First-principles data

Within r2SCAN+rVV10, lithium cadmium gallium telluride (LiCd2GaTe4) (I-42m) is found to have a magnetic moment of 0.0 μB per atom.
the Ti-Co-Ir-In compound Ti2Co3IrIn2 (Pn-3m) was studied in DFT-PBEsol, where its magnetic moment equals 0.3 μB per atom.
yttrium molybdenum nitride (YMo4N5) (P4/mmm) was studied in DFT (r2SCAN), where its magnetic moment equals 0.0 μB per atom.
NbSeO4 (P1) was studied in HSE06+D3, where its magnetic moment equals 0.0 μB per atom.
Within DFT (r2SCAN), SrY2S2F4 (I4/mmm) is found to have a magnetic moment of 0.0 μB per atom.
calcium vanadium tungsten oxide (Ca2VWO6) (P2_1/c) was studied in r2SCAN+U, where its magnetic moment equals 0.0 μB per atom.
Within r2SCAN+U, nickel hafnium titanium oxide (Ni2Hf2Ti3O12) (Pc) is found to have a magnetic moment of 0.1 μB per atom.
Within r2SCAN+rVV10, niobium monoselenide (Pnma) is found to have a magnetic moment of 0.0 μB per atom.
ordered Mg0.8Hg0.2O (I4/m) was studied in r2SCAN+rVV10, where its magnetic moment equals 0.0 μB per atom.
Co3Au2O6 (P-3m1) was studied in r2SCAN+U, where its magnetic moment equals 0.0 μB per atom.
Within DFT (r2SCAN), strontium magnesium aluminum nitride (Sr2MgAlN3) (P1) is found to have a magnetic moment of 0.0 μB per atom.
Hf2TaO4H4 (P2_1/m) was studied in DFT (r2SCAN), where its magnetic moment equals 0.0 μB per atom.
Within DFT (r2SCAN), AuGeN (C2/m) is found to have a magnetic moment of 0.0 μB per atom.
magnesium manganese nitride (Mg3Mn2N4) (C2/m) was studied in DFT (r2SCAN), where its magnetic moment equals 0.0 μB per atom.
Within DFT (r2SCAN), La5Fe2Nb2Si2N7 (I4/mmm) is found to have a magnetic moment of 0.0 μB per atom.
Within DFT-PBEsol, the Hf-Ni-Sn compound Hf2Ni9Sn (P4/mmm) is found to have a magnetic moment of 0.0 μB per atom.
Within DFT (r2SCAN), scandium gallium oxide (ScGa3O6) (C2/m) is found to have a magnetic moment of 0.0 μB per atom.
K5Ag8ScF32 (P422) was studied in DFT (r2SCAN), where its magnetic moment equals 0.0 μB per atom.
Sr2MgO2(SO4) (P-1) was studied in DFT (r2SCAN), where its magnetic moment equals 0.0 μB per atom.
Zn3MoO5 (Cmc21) was studied in DFT (r2SCAN), where its magnetic moment equals 0.0 μB per atom.
Within DFT (r2SCAN), NaAgCuAuS2 (I-4m2) is found to have a magnetic moment of 0.0 μB per atom.
Within r2SCAN+rVV10, nickel manganese sulfide (NiMnS2) (P6_3/mmc) is found to have a magnetic moment of 0.0 μB per atom.
Within DFT (r2SCAN), Sc4N (P2/m) (remark: the magnetic order is undecided) is found to have a magnetic moment of 0.3 μB per atom.
yttrium palladium ruthenium oxide (YPdRuO5) (P2_1/c) was studied in hybrid DFT (HSE06), where its magnetic moment equals 0.0 μB per atom.